tetragonal SrTiO3 (I4/mcm), Au on Ti's site, charge 0, spin 1/2, about C1 symmetry, nucleus: Au with 6 O at 1.98 to 2.15 Å, part of the defect and with the most spin
functional: PBEsol on HSE06 geometries
remark: transition-metal guests' couplings missed their lab check; this charge is never the stable one; some of the distortion may be the host's own; the orbital term is left out, and may be large
isotropic part of the ¹⁹⁷Au hyperfine tensor: -22.3 MHz
gold-197 anisotropic hf parameter b (A∥ = a + 2b): 18.1 MHz

one Sc atom on free-standing monolayer 1T-HfS2 with two S vacancies, one in each face and as close as they can be
functional: r²SCAN+rVV10
remark: this method missed its lab check
ΔETS for atom permeation, referenced to the gas-phase atom: -2.80 eV
relative energy of the pass-through transition state (zero: Sc atom in its bulk): 1.39 eV
energy relative to an adatom on the pristine sheet at the transition state for passing through: 1.45 eV

interstitial B at the Σ5 (310)[001] symmetric tilt grain boundary in CsCl-type NiAl, one B atom per 0.52 nm² of GB area, tension normal to the GB at 0 K, lateral lattice parameters fixed, 112-site bicrystal, minimum width 5.7 Å, GB spacing 13 Å, strain relative to the length of the clean bicrystal
functional: r²SCAN
distance between the Ni–Ni neighbours stretched most by the load at the highest stress: 3.42 Å
radius of the largest void, to the nearest nucleus, at the highest stress: 2.3 Å
maximum lateral displacement between neighbouring atoms at peak stress: 0.3 Å

gas-phase abstraction from GeH4 by atomic bromine to form GeH3 and HBr
functional: r²SCAN-D4//ωB97X-D3(BJ)
H(products) − H(reactants) at 298 K: -18.4 kJ/mol

zinc-blende GaP (F-43m), Re on Ga's site
functional: HSE
zero-phonon transition energy for hole capture by the q = -1 defect: 1.74 eV
lattice reorganization energy λ (h⁺ capture, initial q = -1): 0.26 eV
mean phonon energy Eph for capture of a hole by the -1 charge state: 30 meV
lower-bound Huang-Rhys factor for capture of a hole by the defect with charge -1: 8.5
classical NMP hole-capture barrier (initial charge state -1): 2.12 eV
vertical emission energy for radiative hole capture by the -1 state: 1.48 eV

non-crystalline Ga-Zn oxide of metal composition Ga:Zn = 1:2, O atom (bonded to 1 Ga and 3 Zn; 3.13 Å from the defect) at an O vacancy holding one H (charge -1; as H on metal; the missing O was bonded to 1 Ga and 3 Zn; nearest metals Zn at 1.7 Å, Ga at 1.9 Å, Zn at 1.9 Å, Zn at 2.0 Å and Zn at 3.5 Å)
functional: r²SCAN
remark: not checked against measurements; a learned potential made the glass; it may ionize in a larger cell; metals trap two of the electrons, and in HSE06 such forms are almost never as stable as charge +1; without the cell's charged background, about 0.2 eV higher per unit of positive charge; with the core hole its sign may differ
initial-state oxygen 1s core-electron binding energy minus its mean value in the film without defects: 0.01 eV
O 1s binding energy shift without final-state effects, relative to the same atom in the absence of the defect: -0.04 eV

amorphous In-Ga-Zn oxide (In:Ga:Zn = 3:2:1), O atom (bonded to 1 In and 2 Ga at 1.84 to 2.07 Å), defect-free, quenched sample 8
functional: r²SCAN with semicore states
remark: such values missed their lab check; a learned potential made the glass
¹⁷O quadrupolar coupling constant C_Q: 4.89 MHz

amorphous In-Ga-Zn oxide (In:Ga:Zn = 2:1:1), O atom (neighbours Ga at 1.89 Å (which has 4 O), In at 2.09 Å (5 O), In at 2.11 Å (5 O)), defect-free, quenched sample 6, 1 eV broadening, energy scale calibrated to ZnO's measured peak
functional: r²SCAN with half a core hole
remark: not checked against measurements; a learned potential made the glass
absolute height of the 1st of 2 peaks in the oxygen K-edge absorption spectrum: 0.87 Mb
O K-edge XANES peak height (absolute cross section, 2nd of 2 peaks): 1.16 Mb

θ-Al2O3 (C2/m), Ga on Al's site next to Si on Al's site, charge 0, spin 1/2, on the Al site with 4 O at a mean 1.77 Å and the Al site with 4 O at a mean 1.77 Å, about C1 symmetry, nucleus: Si with 4 O at 1.66 to 1.72 Å, part of the defect and with the most spin
functional: HSE
remark: this charge is never the stable one; the isotropic part lacks core polarization
smallest-magnitude principal value of the ²⁹Si hyperfine tensor: -322 MHz
²⁹Si A-tensor principal component of second-largest magnitude: -322 MHz
largest-magnitude principal value of the ²⁹Si hyperfine tensor: -393 MHz

slab model of the orthorhombic Pca21 Hf0.5Zr0.5O2 (100) surface (free-standing, 6 cation layers), P ∥ c, alternating Hf/Zr planes, ε_biaxial = +3%, clean
functional: r²SCAN on r²SCAN+rVV10 geometries
remark: not checked against measurements; it may have no barrier to the lower form; only metastable
vacuum level difference between the polar faces (positive minus negative): -0.43 eV

MoF5 adsorbed on the CH3-precovered Si-terminated Mo3Si(110) surface (5.9 CH3/nm²), 1.35 nm² of surface per periodic cell
functional: rev-vdW-DF2
remark: the layer rearranges into a higher form than its reference, and a lower one may exist
closest Mo(ads)–Si(surf) contact: 2.37 Å
shortest Mo_ads–Mo_surf distance: 2.70 Å
closest F(ads)–Mo(surf) contact: 2.12 Å
closest F(ads)–Si(surf) contact: 1.78 Å
longest Mo-F bond length in the adsorbate: 2.16 Å

Fe atom dissolved interstitially in amorphous HfO2, averaged over the lowest-energy site in each cell
functional: r²SCAN+rVV10 on r²SCAN geometries
remark: not checked against measurements; a learned potential made the glass
transition level ε(3+/2+) measured from the VBM: 1.59 eV
transition level ε(2+/+) measured from the VBM: 2.91 eV